| compound | space group | case | functional | cell volume per atom [Å3/atom] |
|---|---|---|---|---|
| InCdScO₄ | R3m | - | rev-vdW-DF2 | 14.0 |
| Al6PAs5 | C222 | +0.75% biaxial strain in the (001) plane | PET-MAD-S 1.6 (machine-learned potential) | 22.7 |
| Al₃SbTe₂ | C2/m | - | HISS | 23.9 |
| HgLiI₃ | C2/m | - | r2SCAN | 36.4 |